At the HSE06 level, C19H19NS (space group P21) shows a calculated energy gap of 3.95 eV.